{"compound": "adsorbate-free Ru(0001) against non-crystalline Si3N4 with 4.3 NH2 and 4.3 NH per square nanometre", "system": "initial uptake of bis(ethylcyclopentadienyl)ruthenium after the inhibitor methoxytrimethylsilane (100 Pa; a layer with a one-molecule gap in each cell wherever it stays), at 10 Pa precursor", "method": "transition-state theory on rev-vdW-DF2//r2SCAN+rVV10 (no better than guessing on published processes)", "remark": "this method missed its lab check on sticking probabilities; first steps on ideal surfaces, not a film's selectivity; one patch of a glass that a learned potential made; the slab has a lower form; this approach missed its lab check on selectivity; uptake on Ru(0001) is rough; uptake on Si3N4 is rough", "log10 uptake rate on Ru(0001) minus log10 uptake rate on Si3N4 at 150 °C": 20.4, "log10 uptake rate on Ru(0001) minus log10 uptake rate on Si3N4 at 250 °C": 16.5, "log10 uptake rate on Ru(0001) minus log10 uptake rate on Si3N4 at 350 °C": 13.8}